Calculated properties

RPBE//r2SCAN+rVV10 gives H adsorbed on clean Ag(111), coverage 20.8 nm⁻² (0.86 nm² cell) (remark: a rebuilt layer, which a real surface needn't reach; r2SCAN+rVV10 missed its lab check on level shifts) a work function of 4.45 eV and a change in work function from the unmodified surface of 0.19 eV. r2SCAN+rVV10 on rescaled r2SCAN geometries gives vacancy-trapped iodine in aluminum in Fm$\bar{3}$m, cubic (vacancies in equilibrium, under 1 bar each of HI and H2, if no compound forms) (remark: not checked against measurements) a log10 of the solubility in I atoms per host atom (100 °C) of -47.2, a log10 of the solubility in I atoms per host atom (400 °C) of -28.3 and a log10 of the solubility in I atoms per host atom (800 °C) of -19.5. LAK on r2SCAN geometries predicts that an In atom (bonded to 5 O at 2.04 to 2.28 Å) in amorphous indium gallium zinc oxide with an atomic ratio of In:Ga:Zn = 2:1:3 (defect-free, quenched sample 3) (remark: such values missed their lab check, which had only other elements; a learned potential made the glass) has a quadrupole coupling C_Q of ¹¹⁵In of -214 MHz. PBEsol on HSE06 geometries predicts that a selenium dopant on an oxygen site ($\mathrm{Se_{O}}$) in monoclinic zirconium dioxide (charge -1, spin 1/2, on the O site with 3 Zr at a mean 2.09 Å, about C1 symmetry, nucleus: Zr with 7 O at 2.04 to 2.34 Å and 1 Se at 3.42 Å, 4.03 Å from the atom with the most spin) (remark: not checked against measurements; the sign means little, as η is near 1) has a quadrupole coupling eQVzz/h of ⁹¹Zr of 27.3 MHz. r2SCAN+rVV10 gives a Hf monomer at a close-packed step on Rh(100) (remark: this method missed its lab check on barriers; the program warned about an electronic state; the slab's magnetism may be an artefact) a hopping barrier on the upper terrace of 1.022 eV, a hopping barrier along the step's foot of 0.658 eV, a barrier for descending the step by a hop, from its upper edge of 1.764 eV, a Ehrlich-Schwoebel barrier by a hop (descent saddle less terrace saddle) of 1.011 eV, a barrier for descending the step by exchange, from its upper edge of 0.924 eV and a Ehrlich-Schwoebel barrier by exchange (descent saddle less terrace saddle) of 0.171 eV. optB88-vdW on rev-vdW-DF2 geometries predicts that an ordered monolayer of the thiol C11H22S (R-SH → RS* + ½ H2, R = undec-10-enyl) on bare Co(0001) (remark: this kind of calculation missed its lab check) has a packing density with the lowest energy per molecule (out of 3.81, 4.76 and 5.44) of 4.76 molecules/nm². r2SCAN on HSE06 geometries predicts that a hydrogen–gallium defect pair ($\mathrm{H_{i}}$–$\mathrm{Ga_{Mg}}$) in magnesium oxide (charge +1, spin 1/2, about C4v symmetry, nucleus: Ga with 1 H at 1.70 Å and 5 O at 1.85 to 2.12 Å, part of the defect, 1.7 Å from the atom with the most spin) (remark: this charge is never the stable one; the isotropic part lacks core polarization; in a test radical the isotropic part was over 25% off the all-electron value) has an isotropic ⁶⁹Ga hyperfine coupling a of 4169 MHz and an axial ⁶⁹Ga hyperfine coupling b (A∥ = a + 2b) of 67.3 MHz. transition-state theory on rev-vdW-DF2//r2SCAN+rVV10 predicts that the reaction Co(CO)3(NO) → Co(CO)2(NO)* + CO (neutral ligand's displacement) on hydroxylated monoclinic HfO2(-111), with 2.3 terminal OH and 2.3 bridging OH per nm² (1.31 nm² cell) (remark: not checked against measurements; a higher saddle may lie on the way; a more strongly bound state lies off this path; the products lie above the transition state) has a log10 of the rate constant of crossing the barrier in s⁻¹ (from the adsorbed state, 100 °C) of 0.1, a log10 of the rate constant of crossing the barrier in s⁻¹ (from the adsorbed state, 200 °C) of 2.9, a log10 of the rate constant of crossing the barrier in s⁻¹ (from the adsorbed state, 300 °C) of 4.7 and a log10 of the rate constant of crossing the barrier in s⁻¹ (from the adsorbed state, 400 °C) of 6.0. ωB97M-V//ωB97X-D3(BJ) predicts that the gas-phase dissociative ionization e⁻ + Mg(OH)(Me-amd) → Mg(OH) + Me-amd⁺ (rearranged) + 2 e⁻ (Me-amd: N,N'-dimethylacetamidinato) (remark: not checked against measurements) has a thermochemical threshold energy at 0 K of 12.55 eV. PBEsol gives substitutional Al on a Si site at the tetragonal MoSi$_{2}$(110)/bcc Ta(110) coincidence interface (one solute atom per 1.06 nm², matched at 3:7 surface cells, rotated by 24.7°, Ta strained by 1.4% and -3.1%) (remark: not checked against measurements; an idealized interface, with no sites tried inside the Ta) a segregation energy from a substitutional site in bulk MoSi2 (negative if bound) (most stable site) of 0.14 eV. BEEF-vdW on rescaled rev-vdW-DF2 geometries gives Zr substituting for one Si atom at a depth of 5.4 Å in Sc-terminated ScSi(010) (axes c < a < b) (remark: the same calculation in rev-vdW-DF2 missed its lab check on pure metals; run without spin, though it may be magnetic) a substitution energy (Zr taken from solid Zr, Si returned to solid Si) of 3.67 eV. G0W0 from r2SCAN + r2SCAN+rVV10 relaxation energies predicts that H on Sb's site in Al4Sb3As in P-43m (an ordered alloy) (remark: spin-orbit coupling matters here, and is left out; a charge may not be stable; not converged with the cell's size; not checked against measurements) has a transition level above valence band (0/-1) of 1.45 eV and a transition level above valence band (-1/-2) of 1.30 eV. LAK on r2SCAN geometries predicts that 4H-SiC (P63mc) with Mg on 2.78% of the Si sites (1.3×10²¹ cm⁻³) (periodic array of neutral dopants, site beside 4 C (quasi-cubic), at the undoped r2SCAN lattice, site symmetry 3m, no spin-orbit coupling) (remark: not checked against measurements; another form is close in energy, and other methods may prefer it; the valence band edge is ill-defined) has a shift on doping of the lowest level into which the valence band edge splits (minority spin) of -0.120 eV, a spectral weight of the lowest level into which the valence band edge splits (minority spin) of 74 %, a shift on doping of the second-lowest level into which the valence band edge splits (minority spin) of 0.768 eV and a spectral weight of the second-lowest level into which the valence band edge splits (minority spin) of 24 %. transition-state theory on rev-vdW-DF2//r2SCAN+rVV10 gives the reaction Si3H8(g) → Si3H7* + H* (dissociative adsorption; Si3H7 goes to the Ge rest atom and H to the Ge adatom) at an adatom and the nearest rest atom (bare Ge and bare Ge) on clean Ge(111)-2×2 with adatoms (1.66 nm² cell) (remark: r2SCAN+rVV10 missed its lab check on barriers) a log10 of the rate constant of crossing the barrier in s⁻¹ (from the adsorbed state, 300 °C) of 5.1, a log10 of the rate constant of crossing the barrier in s⁻¹ (from the adsorbed state, 400 °C) of 5.9 and a log10 of the rate constant of crossing the barrier in s⁻¹ (from the adsorbed state, 500 °C) of 6.5. DD-r2SCAN gives a silicon–antimony defect pair ($\mathrm{Si_{i}}$–$\mathrm{Sb_{Si}}$) in silicon (net spin 0 μB at charge +1 and 1 μB at charge 0, in a metastable form at charge +1) (remark: it has rearranged away from the named sites; such values missed their lab check) an emission width at 0 K (electron capture at charge +1) of 0.06 eV and an emission width at 0 K (hole capture at charge 0) of 0.05 eV. r2SCAN+rVV10 gives a C atom (bonded to 3 H and Si; one of 3 alike) of intact adsorbed SiMe3Cl on clean GaN(10$\bar{1}$0) slab (coverage 1.01 per nm²) (remark: at best metastable, as a reacted form is lower) a bond length C-H of 1.09 Å, a bond length C-Si of 1.85 Å and a height above the adsorbate-free surface's top heavy atom of 3.2 Å. r2SCAN predicts that Mg_Al substitutional defect at a 30° Shockley partial with Al core in aluminum arsenide in F$\bar{4}$3m, cubic (Burgers vector 1/6⟨112⟩, line along ⟨110⟩, glide plane (111), core structure: glide set, with its core atoms paired along the line, one defect per 16.1 Å of line) has a distance from Mg to its nearest atom (in the bulk, charge -1) of 2.55 Å and a Löwdin charge of Mg (in the bulk, charge -1) of 1.44 e. HSE06-D3(BJ)//r2SCAN+rVV10 predicts that the reaction Si-O-H* + SiH3(NiPr2) → Si-O-SiH3* + HNiPr2 (next cycle's ligand exchange; following O-H* + SiCl4 → O-SiCl3* + HCl and then O-SiCl3* + H2O → O-SiCl2(OH)* + HCl and then O-SiCl2(OH)* + H2O → O-SiCl(OH)2* + HCl and then O-SiCl(OH)2* + H2O → O-Si(OH)3* + HCl; the grafted Si is bonded to one O of the surface) on α-cristobalite SiO2(101) with 4.9 single silanols per nm² (1.63 nm² cell) (remark: r2SCAN+rVV10 missed its lab check on barriers; a higher saddle may lie on the way; a lower path may exist; the by-product is still bonded; the saddle covers only part of the step) has a reverse barrier (from the adsorbed products) of 0.21 eV. HSE06 predicts that interstitial Ir in β-Si3N4 in P63/m (charge +2, spin 1/2, about Ci symmetry, nucleus: Si with 4 N at 1.71 to 1.76 Å, 3.51 Å from the atom with the most spin, mean of 2 alike) has a net spin on the atom (in its Voronoi cell) of 0.003 electrons and a net d spin on the atom (in its PAW sphere) of 0.002 electrons. HSE06 predicts that a chlorine–carbon defect pair ($\mathrm{Cl_{C}}$–$\mathrm{C_{Si}}$) in 4H-silicon carbide (in its lowest form at each charge) (remark: not checked against measurements) has a change in formation energy at a hydrostatic volume change of -1.5% (charge +1, Fermi level at the valence band top) of 26 meV, a change in formation energy at a hydrostatic volume change of +1.5% (charge +1, Fermi level at the valence band top) of -31 meV, a change in formation energy at -2% biaxial strain in the (001) plane (charge +1, Fermi level at the valence band top) of 229 meV, a change in formation energy at +2% biaxial strain in the (001) plane (charge +1, Fermi level at the valence band top) of -141 meV, a change in formation energy at -1% strain under uniaxial stress along [100] in the most favourable orientation (charge +1, Fermi level at the valence band top) of 12 meV and a change in formation energy at +1% strain under uniaxial stress along [100] in the most favourable orientation (charge +1, Fermi level at the valence band top) of -54 meV. LAK on r2SCAN geometries gives an O atom (bonded to 2 Ga and 1 Zn at 1.84 to 1.95 Å) in amorphous gallium-zinc oxide (5:1 Ga:Zn) (defect-free, quenched sample 4) (remark: such values missed their lab check; a learned potential made the glass) a quadrupole coupling C_Q of ¹⁷O of 5.23 MHz. HSE06 predicts that O_i close to the Si(001)–Si$_{2}$N$_{2}$O boundary (2.6 Å into the amorphous Si2N2O from interface 2, bonded to 3 Si at charge 0, bonded to 3 Si at charge -2) (remark: one site in one model; one charge is only metastable; this method missed its lab check; includes rebonding) has a mass-weighted displacement ΔQ between the charge states (0/-2) of 12.7 amu^½ Å. PBEsol on r2SCAN geometries predicts that a struck Al lattice atom in aluminium fluoride (α-AlF3 structure, bonded to 6 F, 176-atom cell at 0 K, kicked along [0.3 0.7 -1 0.59], 9° from pointing at a bonded neighbour, on a line that passes 0.3 Å from the F atom 1.8 Å ahead, one trajectory after a recoil of 67.5 eV) (remark: not checked against measurements) has an energy stored in the relaxed damage of 5.28 eV. HSE06 gives the hydrogen interstitial ($\mathrm{H_{i}}$) in wurtzite beryllium oxide in P6$_{3}$mc, hexagonal (net spin 0 μB at charge +1 and 1 μB at charge 0, in a metastable form at charge +1) (remark: one charge is never the lowest (negative U); one vibration describes it poorly; such values missed their lab check) a Huang Rhys factor (charge +1, from the geometry of charge 0) of 20, an effective phonon energy (charge +1, along the +1/0 configuration coordinate) of 209 meV, an effective phonon energy (charge 0, along the +1/0 configuration coordinate) of 107 meV and an emission width at 0 K (hole capture at charge 0) of 0.78 eV.